DFT results

Compound  System  Functional  Remark  Result
the first intermediate in the aqueous cleavage of the Si-N bond of Si(OH)3-NHSiH3 (a cluster model of silicon nitride) by water (helped by NH4⁺)  3 further explicit waters, etchant at 1 mol/L, associative path; at this point: adduct  ωB97M-V/SMD//B3LYP-D4  -  Wiberg bond index of the Si–N bond to the leaving group 0.44; net atomic charge of the silicon centre from intrinsic atomic orbitals 1.86 e; leaving N atom charge (IAO) -0.93 e
the first transition state in the aqueous cleavage of the Si-N bond of Si(NH2)3-NHSi(NH2)3 (a cluster model of silicon nitride) by OH⁻  3 further explicit waters, etchant at 1 mol/L, associative path; at this point: Si-O forms  ωB97M-V/SMD//B3LYP-D4  -  Wiberg bond index of the Si–N bond to the leaving group 0.74; net atomic charge of the silicon centre from intrinsic atomic orbitals 1.71 e; leaving N atom charge (IAO) -1.20 e; forming-bond Si–O Wiberg index 0.18
first transition state in the aqueous cleavage of the Si-N bond of Si(NH2)2(OH)-NHSiH3 (a cluster model of silicon nitride) by HO2⁻ (keeping its O-O bond)  3 further explicit waters, etchant at 1 mol/L, associative path; at this point: Si-O forms  ωB97M-V/SMD//B3LYP-D4  -  Wiberg bond index of the Si–N bond to the leaving group 0.72; net atomic charge of the silicon centre from intrinsic atomic orbitals 1.74 e; leaving N atom charge (IAO) -1.20 e; forming-bond Si–O Wiberg index 0.16
2nd TS of Si-N scission in SiCN wet etching (etchant H₃PO₄, water solvent, cluster model Si(CH₃)(NH₂)₂-NHSiH₃)  3 further explicit waters, etchant at 1 mol/L, associative path; at this point: 2 H transfers  ωB97M-V/SMD//B3LYP-D4  -  Wiberg bond index of the Si–N bond to the leaving group 0.80; net atomic charge of the silicon centre from intrinsic atomic orbitals 1.66 e; leaving N atom charge (IAO) -1.16 e
the second transition state in the aqueous cleavage of the Si-N bond of SiH2(NH2)-NHSiH3 (a cluster model of hydrogen-rich nitride or polysilazane) by HF  3 further explicit waters, etchant at 1 mol/L, associative path; at this point: Si-O forms and 2 H transfers  ωB97M-V/SMD//B3LYP-D4  -  Wiberg bond index of the Si–N bond to the leaving group 0.52; net atomic charge of the silicon centre from intrinsic atomic orbitals 1.32 e; leaving N atom charge (IAO) -1.05 e; forming-bond Si–O Wiberg index 0.32
first intermediate formed when NH₂O⁻ cleaves the Si-N bond of Si(NHSiH₃)₃-NH₂ (a silicon nitride model cluster) in water  3 further explicit waters, etchant at 1 mol/L, associative path; at this point: adduct  ωB97M-V/SMD//B3LYP-D4  -  Wiberg bond index of the Si–N bond to the leaving group 0.59; net atomic charge of the silicon centre from intrinsic atomic orbitals 1.68 e; leaving N atom charge (IAO) -0.98 e; WBI(Si–O, new bond) 0.48
first transition state in the aqueous cleavage of the Si-N bond of Si(OSiH3)3-NHSiH3 (a cluster model of silicon oxynitride) by HF2⁻  3 further explicit waters, etchant at 1 mol/L, associative path; at this point: Si-F forms  ωB97M-V/SMD//B3LYP-D4  -  Wiberg bond index of the Si–N bond to the leaving group 0.76; net atomic charge of the silicon centre from intrinsic atomic orbitals 1.85 e; leaving N atom charge (IAO) -1.16 e; forming-bond Si–F Wiberg index 0.19
fourth transition state in the aqueous cleavage of the Si-N bond of Si(NH2)F2-N(SiH3)2 (a cluster model of silicon nitride) by water (helped by H3PO4)  3 further explicit waters, etchant at 1 mol/L, associative path; at this point: Si-O breaks and H transfer  ωB97M-V/SMD//B3LYP-D4  -  Wiberg bond index of the Si–N bond to the leaving group 0.66; net atomic charge of the silicon centre from intrinsic atomic orbitals 1.86 e; leaving N atom charge (IAO) -1.34 e
SiF₃-NH₂ in an aqueous medium  dash indicates the target bond, before onset of attack  ωB97M-V/SMD//B3LYP-D4  -  Wiberg bond index of the Si–N bond to the leaving group 0.90; net atomic charge of the silicon centre from intrinsic atomic orbitals 2.10 e; leaving N atom charge (IAO) -1.08 e; highest occupied orbital eigenvalue εH -10.824 eV; ε_LUMO (orbital may be diffuse) 0.757 eV
the third intermediate in the aqueous cleavage of the Si-N bond of Si(NH2)3-NHSiF3 (a cluster model of silicon nitride) by HF with H3O⁺  3 further explicit waters, etchant at 1 mol/L, its parts already together, associative path; at this point: adduct  ωB97M-V/SMD//B3LYP-D4  -  Wiberg bond index of the Si–N bond to the leaving group 0.75; net atomic charge of the silicon centre from intrinsic atomic orbitals 1.79 e; leaving N atom charge (IAO) -1.21 e; WBI(Si–O, new bond) 0.78
first saddle point on the reaction path for Si–N bond breaking by water with H₃PO₄ assistance in the water-solvated SiN_x model cluster Si(NHSiH₃)₂F-NHSiH₃  3 further explicit waters, etchant at 1 mol/L, associative path; at this point: Si-O forms  ωB97M-V/SMD//B3LYP-D4  the vibrations don't confirm a saddle  Wiberg bond index of the Si–N bond to the leaving group 0.77; net atomic charge of the silicon centre from intrinsic atomic orbitals 1.83 e; leaving N atom charge (IAO) -1.18 e; forming-bond Si–O Wiberg index 0.08
fifth intermediate in the aqueous cleavage of the Si-N bond of Si(OSiH3)(NH2)2-NHSiH3 (a cluster model of silicon oxynitride) by water (helped by H3PO4)  3 further explicit waters, etchant at 1 mol/L, associative path; at this point: adduct  ωB97M-V/SMD//B3LYP-D4  -  Wiberg bond index of the Si–N bond to the leaving group 0.79; net atomic charge of the silicon centre from intrinsic atomic orbitals 1.79 e; leaving N atom charge (IAO) -1.18 e
seventh intermediate in the aqueous cleavage of the Si-N bond of Si(NH2)3-NHSi(NH2)3 (a cluster model of silicon nitride) by HF with H3O⁺  3 further explicit waters, etchant at 1 mol/L, its parts already together, associative path; at this point: adduct  ωB97M-V/SMD//B3LYP-D4  -  Wiberg bond index of the Si–N bond to the leaving group 0.44; net atomic charge of the silicon centre from intrinsic atomic orbitals 1.78 e; leaving N atom charge (IAO) -0.93 e
third transition state in the aqueous cleavage of the Si-N bond of Si(NH2)3-NHSiH3 (a cluster model of silicon nitride) by F⁻ with NH4⁺  3 further explicit waters, etchant at 1 mol/L, its parts already together, associative path; at this point: Si-N breaks  ωB97M-V/SMD//B3LYP-D4  -  Wiberg bond index of the Si–N bond to the leaving group 0.17; net atomic charge of the silicon centre from intrinsic atomic orbitals 1.82 e; leaving N atom charge (IAO) -1.00 e
fourth intermediate in the aqueous cleavage of the Si-N bond of Si(NH2)2F-NH2 (a cluster model of silicon nitride) by water (helped by H3PO4)  3 further explicit waters, etchant at 1 mol/L, associative path; at this point: adduct  ωB97M-V/SMD//B3LYP-D4  -  Wiberg bond index of the Si–N bond to the leaving group 0.59; net atomic charge of the silicon centre from intrinsic atomic orbitals 1.89 e; leaving N atom charge (IAO) -0.83 e; WBI(Si–O, new bond) 0.82
third transition state in the aqueous cleavage of the Si-N bond of SiF3-NHSiH3 (a cluster model of silicon nitride) by two HF  3 further explicit waters, etchant at 1 mol/L, its parts already together, associative path; at this point: Si-F forms and H transfer  ωB97M-V/SMD//B3LYP-D4  -  Wiberg bond index of the Si–N bond to the leaving group 0.49; net atomic charge of the silicon centre from intrinsic atomic orbitals 2.04 e; leaving N atom charge (IAO) -0.95 e; forming-bond Si–F Wiberg index 0.07